DFT results

r2SCAN+rVV10 predicts that a-Si0.261C0.739:H (31 at.% H, density 1.798 g/cm³) (remark: a learned potential made the glass) has a minimum thermal conductivity κ_min at room temperature from the Cahill model of 1.5 W m-1 K-1, a κ_min (Cahill-Pohl, high-T limit) of 1.9 W m-1 K-1, a P-wave velocity VP of 7.69 km/s and a transverse sound velocity of 4.50 km/s.

r2SCAN+rVV10 gives amorphous zirconium tantalum lutetium oxide (Ta/(Zr+Ta+Lu) = 0.4, Lu/(Zr+Ta+Lu) = 0.07) (remark: a learned potential made the glass) a minimum thermal conductivity κ_min at room temperature from the Cahill model of 0.88 W m-1 K-1, a κ_min (Cahill-Pohl, high-T limit) of 0.97 W m-1 K-1, a P-wave velocity VP of 4.66 km/s and a transverse sound velocity of 2.50 km/s.

r2SCAN+rVV10 gives amorphous Si87Ca13 oxide (remark: a learned potential made the glass) a minimum thermal conductivity κ_min at room temperature from the Cahill model of 1.0 W m-1 K-1, a κ_min (Cahill-Pohl, high-T limit) of 1.1 W m-1 K-1, a P-wave velocity VP of 5.77 km/s and a transverse sound velocity of 3.37 km/s.

r2SCAN+rVV10 predicts that amorphous Hf84Mg16 oxynitride with 21% N (remark: a learned potential made the glass) has a minimum thermal conductivity κ_min at room temperature from the Cahill model of 0.92 W m-1 K-1, a κ_min (Cahill-Pohl, high-T limit) of 1.0 W m-1 K-1, a P-wave velocity VP of 4.87 km/s and a transverse sound velocity of 2.52 km/s.

r2SCAN+rVV10 predicts that amorphous aluminum hafnium silicon yttrium oxide (Hf/(Al+Hf+Si+Y) = 0.26, Si/(Al+Hf+Si+Y) = 0.12, Y/(Al+Hf+Si+Y) = 0.08) (remark: a learned potential made the glass) has a minimum thermal conductivity κ_min at room temperature from the Cahill model of 1.1 W m-1 K-1, a κ_min (Cahill-Pohl, high-T limit) of 1.4 W m-1 K-1, a P-wave velocity VP of 6.02 km/s and a transverse sound velocity of 3.21 km/s.

r2SCAN+rVV10 predicts that amorphous Ge14Te50Se36 (remark: a learned potential made the glass; the alloy has partly unmixed; its conductivities tend to be high) has a minimum thermal conductivity κ_min at room temperature from the Cahill model of 0.23 W m-1 K-1, a κ_min (Cahill-Pohl, high-T limit) of 0.24 W m-1 K-1, a P-wave velocity VP of 2.12 km/s and a transverse sound velocity of 1.16 km/s.

r2SCAN+rVV10 predicts that amorphous Zn43Sn37In20 oxide (remark: a learned potential made the glass) has a minimum thermal conductivity κ_min at room temperature from the Cahill model of 0.95 W m-1 K-1, a κ_min (Cahill-Pohl, high-T limit) of 1.1 W m-1 K-1, a P-wave velocity VP of 5.21 km/s and a transverse sound velocity of 2.56 km/s.

r2SCAN+rVV10 predicts that amorphous La44Hf28Sr28 oxide (remark: a learned potential made the glass) has a minimum thermal conductivity κ_min at room temperature from the Cahill model of 0.70 W m-1 K-1, a κ_min (Cahill-Pohl, high-T limit) of 0.76 W m-1 K-1, a P-wave velocity VP of 4.29 km/s and a transverse sound velocity of 2.21 km/s.

r2SCAN+rVV10 gives amorphous B56Si22H14O8 at 1.694 g/cm³ (remark: a learned potential made the glass) a minimum thermal conductivity κ_min at room temperature from the Cahill model of 1.3 W m-1 K-1, a κ_min (Cahill-Pohl, high-T limit) of 1.6 W m-1 K-1, a P-wave velocity VP of 7.17 km/s and a transverse sound velocity of 4.42 km/s.

r2SCAN+rVV10 predicts that a-HfSiAlON (19.6 at.% Hf, 9.4 at.% Si, 5.9 at.% Al, 61.1 at.% O and 3.9 at.% N) (remark: a learned potential made the glass) has a minimum thermal conductivity κ_min at room temperature from the Cahill model of 0.99 W m-1 K-1, a κ_min (Cahill-Pohl, high-T limit) of 1.1 W m-1 K-1, a P-wave velocity VP of 5.21 km/s and a transverse sound velocity of 2.76 km/s.

r2SCAN+rVV10 gives a-Sb-Se-Ge (38 at.% Se and 24 at.% Ge, balance Sb) (remark: a learned potential made the glass; its conductivities tend to be high) a minimum thermal conductivity κ_min at room temperature from the Cahill model of 0.32 W m-1 K-1, a κ_min (Cahill-Pohl, high-T limit) of 0.33 W m-1 K-1, a P-wave velocity VP of 2.65 km/s and a transverse sound velocity of 1.45 km/s.

r2SCAN+rVV10 predicts that amorphous hafnium aluminum silicon oxide (Al/(Hf+Al+Si) = 0.19, Si/(Hf+Al+Si) = 0.07) (remark: a learned potential made the glass) has a minimum thermal conductivity κ_min at room temperature from the Cahill model of 0.99 W m-1 K-1, a κ_min (Cahill-Pohl, high-T limit) of 1.1 W m-1 K-1, a P-wave velocity VP of 5.14 km/s and a transverse sound velocity of 2.67 km/s.